Simulation summary

## wurtzite GaN (P63mc), Pt on Ga's site, charge -1, spin 1, about C3v symmetry, nucleus: N with 4 Ga at 1.93 to 1.96 Å, 4.96 Å from the atom with the most spin, mean of 6 alike
HSE06 results
¹⁴N principal hyperfine coupling constant (smallest in magnitude): 1.67 MHz
¹⁴N A-tensor eigenvalue of intermediate magnitude: 1.67 MHz
¹⁴N HFC tensor principal value of greatest magnitude: 2.45 MHz
core-polarization contribution to the ¹⁴N isotropic hyperfine coupling constant: -0.20 MHz

## dissociation of adsorbed RhCl(CO)2 into adsorbed RhCl(CO) and CO on the Al/Rh-terminated RhAl(110) surface bearing 5.9 CH3 per nm², A = 1.01 nm²
optB88-vdW//rev-vdW-DF2 results
remark: the same calculation in rev-vdW-DF2 missed its lab check on clean surfaces' barriers; any barrier to entering the layer is left out
apparent activation energy relative to the gas-phase reactant: -2.29 eV